Relaxed structures from a DFT study of Cu at the coincidence interface of Ir(111) with TiN(001)

They can include metastable forms and reference structures, such as a clean host or a free molecule. Learned potentials proposed many of the starting structures, and made any amorphous part.

A slab (CuIr96N44Ti44), relaxed in r2SCAN with the first 38 atoms held:
185
Lattice="-2.7187 9.4178 0 -10.8748 0 0 0 0 32.82" pbc="T T F"
N -5.937 3.401 12.62
N -4.242 0.839 12.66
N -7.629 5.966 12.664
N -11.836 6.86 12.755
N -9.361 8.602 12.848
N -13.565 9.404 12.761
Ti -6.284 1.342 12.916
N -8.371 1.734 12.872
Ti -3.92 2.897 12.92
Ti -7.946 3.894 12.921
N -10.057 4.355 12.94
N -3.48 5.051 12.913
Ti -5.589 5.459 12.915
N -5.197 7.61 12.901
Ti -2.211 0.412 13.002
Ti -10.405 1.964 12.961
N -1.811 2.458 12.957
Ti -12.258 4.905 12.988
Ti -9.641 6.406 12.987
Ti -3.129 7.415 12.988
Ti -7.311 8.134 12.992
Ti -11.398 8.884 12.959
Ir -7.953 2.192 15.015
Ir -2.466 2.212 15.036
Ir -3.888 4.589 14.987
Ir -5.247 6.966 15.037
Ir -9.377 4.56 15.053
Ir -9.305 9.245 15.056
Ir -5.199 2.216 15.267
Ir -6.604 4.586 15.267
Ir -10.712 6.916 15.329
Ir -7.972 6.931 15.275
Ir -6.56 9.273 15.293
Ir -3.856 9.263 15.343
Ir -10.679 2.202 15.418
Ir -12.03 4.558 15.425
Ir -2.5 6.92 15.391
Ir -12.048 9.262 15.391
Cu -2.203 5.929 4.422
N -2.091 0.416 6.541
N -6.295 1.27 6.506
N -3.805 2.976 6.52
N -8.029 3.835 6.521
N -5.551 5.552 6.511
N -9.757 6.398 6.525
N -7.286 8.117 6.514
N -11.494 8.981 6.528
N -10.499 2.129 6.558
Ti -5.918 3.415 6.636
N -12.189 4.632 6.625
Ti -3.426 5.115 6.605
Ti -11.867 6.836 6.601
N -3.116 7.316 6.605
Ti -4.181 0.85 6.654
Ti -8.407 1.697 6.688
Ti -1.709 2.556 6.714
Ti -10.136 4.258 6.708
Ti -7.662 5.971 6.651
Ti -5.176 7.684 6.685
Ti -9.388 8.545 6.665
Ti -2.72 9.407 6.692
N -4.195 0.84 8.609
Ti -6.299 1.265 8.636
N -5.919 3.411 8.588
Ti -8.019 3.85 8.648
Ti -5.523 5.548 8.643
N -7.653 5.978 8.608
N -11.859 6.832 8.63
Ti -7.29 8.11 8.64
N -9.386 8.543 8.639
Ti -2.099 0.401 8.674
N -8.399 1.696 8.656
Ti -10.498 2.132 8.71
N -1.719 2.552 8.705
Ti -3.813 2.999 8.653
N -10.128 4.268 8.694
Ti -1.361 4.713 8.703
N -3.445 5.123 8.66
Ti -9.773 6.414 8.659
Ti -3.07 7.245 8.677
N -5.183 7.689 8.665
Ti -11.488 8.951 8.67
N -13.587 9.402 8.653
Ti -4.187 0.829 10.707
Ti -8.391 1.706 10.729
Ti -5.925 3.408 10.675
Ti -7.657 5.992 10.708
Ti -9.362 8.565 10.718
N -2.1 0.4 10.817
N -6.306 1.268 10.755
N -10.501 2.133 10.849
Ti -1.73 2.539 10.845
N -3.814 2.979 10.778
N -8.037 3.837 10.77
Ti -10.124 4.276 10.813
Ti -3.451 5.103 10.788
N -5.541 5.548 10.768
N -9.747 6.417 10.799
Ti -11.841 6.856 10.752
N -3.093 7.261 10.821
Ti -5.196 7.665 10.754
N -7.281 8.115 10.782
N -11.47 8.98 10.799
Ti -2.726 9.403 10.751
N -12.222 4.687 10.859
Ir -6.645 1.391 17.388
Ir -8.015 3.749 17.401
Ir -5.255 3.78 17.438
Ir -3.897 1.443 17.46
Ir -1.195 1.411 17.539
Ir -2.564 3.76 17.489
Ir -9.366 6.104 17.484
Ir -6.614 6.12 17.452
Ir -3.927 6.13 17.463
Ir -10.704 8.485 17.534
Ir -7.993 8.465 17.47
Ir -5.26 8.494 17.497
Ir -9.338 1.423 17.555
Ir -10.691 3.767 17.575
Ir -12.055 6.107 17.588
Ir -2.541 8.459 17.58
Ir -10.701 0.63 19.729
Ir -7.97 0.632 19.714
Ir -5.268 0.632 19.658
Ir -2.562 0.631 19.71
Ir -9.325 2.985 19.737
Ir -6.625 2.979 19.653
Ir -3.922 2.985 19.694
Ir -1.199 2.981 19.717
Ir -10.686 5.337 19.749
Ir -7.977 5.331 19.666
Ir -5.274 5.334 19.681
Ir -2.568 5.332 19.715
Ir -12.051 7.69 19.743
Ir -9.333 7.692 19.702
Ir -6.627 7.694 19.676
Ir -3.926 7.686 19.715
Ir -10.704 2.205 21.94
Ir -7.976 2.201 21.933
Ir -5.27 2.202 21.923
Ir -2.552 2.199 21.925
Ir -6.623 4.549 21.927
Ir -12.065 4.556 21.942
Ir -9.335 4.554 21.94
Ir -3.914 4.553 21.927
Ir -10.696 6.909 21.948
Ir -7.982 6.901 21.931
Ir -5.274 6.906 21.921
Ir -2.547 6.904 21.937
Ir -12.059 9.267 21.941
Ir -9.335 9.261 21.927
Ir -6.631 9.264 21.922
Ir -3.908 9.259 21.93
Ir -9.342 1.414 24.144
Ir -6.623 1.411 24.139
Ir -3.913 1.411 24.134
Ir -1.193 1.413 24.134
Ir -10.703 3.768 24.143
Ir -7.981 3.766 24.147
Ir -5.27 3.764 24.143
Ir -2.554 3.767 24.14
Ir -12.065 6.123 24.146
Ir -9.34 6.12 24.149
Ir -6.626 6.117 24.136
Ir -3.914 6.12 24.139
Ir -10.699 8.478 24.145
Ir -7.985 8.474 24.136
Ir -5.273 8.474 24.134
Ir -2.55 8.477 24.135
Ir -10.708 0.628 26.307
Ir -7.985 0.627 26.315
Ir -5.268 0.621 26.312
Ir -2.551 0.627 26.306
Ir -9.346 2.982 26.315
Ir -6.627 2.977 26.318
Ir -3.911 2.978 26.31
Ir -1.192 2.981 26.308
Ir -10.707 5.336 26.312
Ir -7.985 5.334 26.317
Ir -5.269 5.331 26.311
Ir -2.551 5.338 26.311
Ir -12.067 7.691 26.309
Ir -9.343 7.691 26.316
Ir -6.628 7.684 26.309
Ir -3.912 7.693 26.306

A slab (CuIr96N44Ti44), relaxed in r2SCAN with the first 38 atoms held:
185
Lattice="-2.7187 9.4178 0 -10.8748 0 0 0 0 32.82" pbc="T T F"
N -5.937 3.401 12.62
N -4.242 0.839 12.66
N -7.629 5.966 12.664
N -11.836 6.86 12.755
N -9.361 8.602 12.848
N -13.565 9.404 12.761
Ti -6.284 1.342 12.916
N -8.371 1.734 12.872
Ti -3.92 2.897 12.92
Ti -7.946 3.894 12.921
N -10.057 4.355 12.94
N -3.48 5.051 12.913
Ti -5.589 5.459 12.915
N -5.197 7.61 12.901
Ti -2.211 0.412 13.002
Ti -10.405 1.964 12.961
N -1.811 2.458 12.957
Ti -12.258 4.905 12.988
Ti -9.641 6.406 12.987
Ti -3.129 7.415 12.988
Ti -7.311 8.134 12.992
Ti -11.398 8.884 12.959
Ir -7.953 2.192 15.015
Ir -2.466 2.212 15.036
Ir -3.888 4.589 14.987
Ir -5.247 6.966 15.037
Ir -9.377 4.56 15.053
Ir -9.305 9.245 15.056
Ir -5.199 2.216 15.267
Ir -6.604 4.586 15.267
Ir -10.712 6.916 15.329
Ir -7.972 6.931 15.275
Ir -6.56 9.273 15.293
Ir -3.856 9.263 15.343
Ir -10.679 2.202 15.418
Ir -12.03 4.558 15.425
Ir -2.5 6.92 15.391
Ir -12.048 9.262 15.391
Cu -10.272 1.642 4.739
N -2.104 0.405 6.544
N -6.296 1.266 6.497
N -3.818 2.989 6.523
N -8.027 3.848 6.524
N -5.551 5.549 6.513
N -9.758 6.403 6.531
N -3.078 7.258 6.531
N -7.279 8.114 6.513
Ti -8.335 1.678 6.632
N -10.548 2.226 6.568
Ti -5.904 3.433 6.64
N -12.229 4.698 6.561
N -11.467 8.941 6.563
Ti -2.713 9.301 6.625
Ti -4.2 0.829 6.654
Ti -1.749 2.584 6.703
Ti -10.144 4.3 6.705
Ti -3.438 5.146 6.704
Ti -7.655 5.969 6.657
Ti -11.844 6.83 6.695
Ti -5.2 7.684 6.683
Ti -9.392 8.524 6.678
N -4.193 0.838 8.611
Ti -6.306 1.273 8.64
N -8.4 1.695 8.638
N -5.922 3.411 8.591
Ti -8.036 3.823 8.646
N -7.651 5.976 8.615
Ti -7.276 8.12 8.649
N -9.382 8.544 8.649
N -13.585 9.399 8.63
Ti -2.076 0.415 8.661
Ti -10.499 2.109 8.67
N -1.722 2.552 8.702
Ti -3.816 2.973 8.655
N -10.132 4.269 8.695
Ti -1.354 4.682 8.715
N -3.448 5.125 8.685
Ti -5.547 5.55 8.653
Ti -9.745 6.409 8.674
N -11.855 6.835 8.654
Ti -3.087 7.276 8.693
N -5.184 7.692 8.665
Ti -11.495 8.99 8.673
Ti -4.195 0.823 10.708
Ti -8.382 1.715 10.734
Ti -5.916 3.414 10.677
Ti -7.659 5.989 10.711
Ti -11.839 6.847 10.747
Ti -9.366 8.56 10.722
N -2.1 0.399 10.812
N -6.308 1.268 10.757
N -10.502 2.135 10.832
Ti -1.732 2.542 10.84
N -3.815 2.978 10.777
N -8.036 3.836 10.77
Ti -10.126 4.278 10.813
Ti -3.446 5.116 10.774
N -5.542 5.549 10.772
N -9.746 6.416 10.804
N -3.091 7.264 10.823
Ti -5.198 7.668 10.752
N -7.282 8.115 10.786
N -11.469 8.98 10.799
Ti -2.725 9.388 10.752
N -12.222 4.689 10.861
Ir -6.644 1.392 17.389
Ir -8.013 3.749 17.401
Ir -5.253 3.781 17.437
Ir -3.896 1.444 17.459
Ir -1.193 1.411 17.539
Ir -2.562 3.761 17.49
Ir -9.365 6.104 17.484
Ir -6.612 6.121 17.451
Ir -3.925 6.13 17.463
Ir -10.703 8.485 17.534
Ir -7.992 8.466 17.47
Ir -5.259 8.495 17.497
Ir -9.337 1.423 17.555
Ir -10.69 3.767 17.575
Ir -12.054 6.108 17.589
Ir -2.54 8.46 17.58
Ir -10.699 0.63 19.729
Ir -7.968 0.633 19.714
Ir -5.266 0.633 19.658
Ir -2.561 0.632 19.71
Ir -9.324 2.985 19.737
Ir -6.623 2.98 19.653
Ir -3.92 2.986 19.694
Ir -1.197 2.982 19.717
Ir -10.685 5.337 19.749
Ir -7.976 5.332 19.666
Ir -5.273 5.334 19.681
Ir -2.567 5.333 19.715
Ir -12.049 7.691 19.743
Ir -9.331 7.692 19.702
Ir -6.626 7.694 19.676
Ir -3.925 7.687 19.716
Ir -10.702 2.205 21.94
Ir -7.974 2.201 21.933
Ir -5.269 2.202 21.923
Ir -2.551 2.199 21.925
Ir -6.621 4.549 21.927
Ir -12.064 4.557 21.942
Ir -9.333 4.555 21.94
Ir -3.912 4.553 21.927
Ir -10.695 6.91 21.948
Ir -7.98 6.901 21.931
Ir -5.272 6.907 21.921
Ir -2.545 6.904 21.937
Ir -12.058 9.268 21.941
Ir -9.334 9.262 21.927
Ir -6.63 9.265 21.922
Ir -3.906 9.26 21.93
Ir -9.34 1.415 24.144
Ir -6.622 1.411 24.139
Ir -3.911 1.412 24.134
Ir -1.191 1.414 24.134
Ir -10.702 3.768 24.143
Ir -7.979 3.766 24.147
Ir -5.268 3.764 24.143
Ir -2.552 3.767 24.14
Ir -12.063 6.123 24.147
Ir -9.338 6.121 24.15
Ir -6.624 6.118 24.136
Ir -3.912 6.121 24.139
Ir -10.698 8.479 24.145
Ir -7.983 8.475 24.136
Ir -5.271 8.475 24.133
Ir -2.548 8.478 24.135
Ir -10.707 0.629 26.307
Ir -7.983 0.628 26.315
Ir -5.266 0.621 26.312
Ir -2.549 0.628 26.306
Ir -9.344 2.982 26.315
Ir -6.625 2.978 26.318
Ir -3.91 2.978 26.31
Ir -1.191 2.982 26.309
Ir -10.705 5.337 26.312
Ir -7.983 5.335 26.317
Ir -5.267 5.332 26.311
Ir -2.549 5.339 26.311
Ir -12.066 7.692 26.309
Ir -9.341 7.692 26.316
Ir -6.626 7.685 26.309
Ir -3.91 7.694 26.306

A slab (CuIr96N44Ti44), relaxed in r2SCAN with the first 38 atoms held:
185
Lattice="-2.7187 9.4178 0 -10.8748 0 0 0 0 32.82" pbc="T T F"
N -5.937 3.401 12.62
N -4.242 0.839 12.66
N -7.629 5.966 12.664
N -11.836 6.86 12.755
N -9.361 8.602 12.848
N -13.565 9.404 12.761
Ti -6.284 1.342 12.916
N -8.371 1.734 12.872
Ti -3.92 2.897 12.92
Ti -7.946 3.894 12.921
N -10.057 4.355 12.94
N -3.48 5.051 12.913
Ti -5.589 5.459 12.915
N -5.197 7.61 12.901
Ti -2.211 0.412 13.002
Ti -10.405 1.964 12.961
N -1.811 2.458 12.957
Ti -12.258 4.905 12.988
Ti -9.641 6.406 12.987
Ti -3.129 7.415 12.988
Ti -7.311 8.134 12.992
Ti -11.398 8.884 12.959
Ir -7.953 2.192 15.015
Ir -2.466 2.212 15.036
Ir -3.888 4.589 14.987
Ir -5.247 6.966 15.037
Ir -9.377 4.56 15.053
Ir -9.305 9.245 15.056
Ir -5.199 2.216 15.267
Ir -6.604 4.586 15.267
Ir -10.712 6.916 15.329
Ir -7.972 6.931 15.275
Ir -6.56 9.273 15.293
Ir -3.856 9.263 15.343
Ir -10.679 2.202 15.418
Ir -12.03 4.558 15.425
Ir -2.5 6.92 15.391
Ir -12.048 9.262 15.391
Cu -11.983 4.178 4.74
N -2.084 0.412 6.525
N -6.292 1.267 6.508
N -3.827 2.972 6.532
N -8.034 3.834 6.508
N -5.553 5.553 6.514
N -9.752 6.412 6.533
N -3.084 7.265 6.545
N -7.283 8.117 6.511
N -11.485 8.976 6.534
N -10.482 2.096 6.586
Ti -1.709 2.457 6.637
Ti -5.937 3.396 6.645
Ti -10.072 4.242 6.646
N -1.392 4.779 6.573
Ti -7.644 5.992 6.647
Ti -4.205 0.847 6.651
Ti -8.41 1.679 6.691
Ti -3.472 5.139 6.691
Ti -11.865 6.866 6.686
Ti -5.172 7.71 6.688
Ti -9.381 8.545 6.677
Ti -13.574 9.403 6.696
N -4.195 0.84 8.611
Ti -6.296 1.269 8.645
Ti -3.795 2.984 8.647
N -5.923 3.407 8.593
Ti -5.548 5.547 8.646
N -7.652 5.979 8.61
Ti -7.281 8.113 8.646
N -9.38 8.542 8.648
Ti -2.096 0.421 8.678
N -8.4 1.697 8.662
Ti -10.511 2.143 8.702
N -1.718 2.548 8.679
Ti -8.04 3.85 8.65
N -10.13 4.264 8.67
Ti -12.219 4.67 8.671
N -3.449 5.122 8.68
Ti -9.76 6.392 8.659
N -11.857 6.836 8.651
Ti -3.085 7.254 8.69
N -5.183 7.694 8.666
Ti -11.477 8.971 8.684
N -13.584 9.401 8.655
Ti -4.194 0.825 10.709
Ti -8.388 1.708 10.734
Ti -5.927 3.41 10.675
Ti -7.652 5.997 10.711
Ti -11.843 6.851 10.747
Ti -5.189 7.673 10.748
Ti -9.368 8.559 10.721
N -2.099 0.403 10.817
N -6.307 1.267 10.759
N -10.502 2.133 10.846
Ti -1.73 2.537 10.848
N -3.814 2.976 10.775
N -8.038 3.838 10.771
Ti -10.122 4.281 10.816
N -12.223 4.691 10.843
Ti -3.452 5.104 10.777
N -5.541 5.548 10.768
N -9.746 6.416 10.799
N -3.091 7.262 10.823
N -7.281 8.116 10.784
N -11.47 8.979 10.803
Ti -2.723 9.395 10.751
Ir -6.644 1.392 17.389
Ir -8.013 3.749 17.401
Ir -5.253 3.781 17.437
Ir -3.896 1.444 17.46
Ir -1.194 1.411 17.539
Ir -2.562 3.76 17.489
Ir -9.365 6.105 17.484
Ir -6.612 6.12 17.452
Ir -3.925 6.13 17.464
Ir -10.703 8.485 17.534
Ir -7.992 8.466 17.47
Ir -5.259 8.495 17.497
Ir -9.337 1.424 17.555
Ir -10.69 3.768 17.575
Ir -12.054 6.108 17.588
Ir -2.54 8.46 17.58
Ir -10.699 0.63 19.729
Ir -7.968 0.633 19.714
Ir -5.266 0.633 19.658
Ir -2.561 0.632 19.71
Ir -9.323 2.986 19.737
Ir -6.623 2.98 19.653
Ir -3.92 2.986 19.695
Ir -1.197 2.982 19.717
Ir -10.685 5.337 19.749
Ir -7.976 5.332 19.666
Ir -5.273 5.334 19.681
Ir -2.567 5.333 19.715
Ir -12.049 7.691 19.743
Ir -9.331 7.692 19.702
Ir -6.626 7.694 19.676
Ir -3.925 7.687 19.716
Ir -10.702 2.206 21.94
Ir -7.974 2.202 21.933
Ir -5.269 2.202 21.923
Ir -2.551 2.199 21.925
Ir -6.621 4.55 21.927
Ir -12.064 4.557 21.942
Ir -9.333 4.555 21.94
Ir -3.912 4.554 21.927
Ir -10.695 6.91 21.948
Ir -7.98 6.902 21.931
Ir -5.272 6.907 21.921
Ir -2.545 6.904 21.937
Ir -12.058 9.268 21.941
Ir -9.334 9.262 21.927
Ir -6.629 9.265 21.922
Ir -3.906 9.26 21.93
Ir -9.34 1.415 24.144
Ir -6.621 1.411 24.139
Ir -3.911 1.412 24.134
Ir -1.191 1.414 24.134
Ir -10.701 3.769 24.143
Ir -7.979 3.767 24.147
Ir -5.267 3.765 24.143
Ir -2.552 3.767 24.14
Ir -12.063 6.124 24.147
Ir -9.338 6.121 24.149
Ir -6.624 6.118 24.136
Ir -3.912 6.121 24.139
Ir -10.697 8.479 24.145
Ir -7.983 8.475 24.136
Ir -5.271 8.475 24.133
Ir -2.548 8.478 24.135
Ir -10.706 0.629 26.307
Ir -7.983 0.628 26.315
Ir -5.266 0.622 26.312
Ir -2.549 0.628 26.306
Ir -9.344 2.983 26.315
Ir -6.625 2.978 26.318
Ir -3.909 2.979 26.31
Ir -1.19 2.982 26.308
Ir -10.704 5.337 26.312
Ir -7.983 5.335 26.317
Ir -5.267 5.332 26.311
Ir -2.548 5.339 26.311
Ir -12.065 7.692 26.309
Ir -9.341 7.692 26.316
Ir -6.626 7.685 26.309
Ir -3.91 7.694 26.306
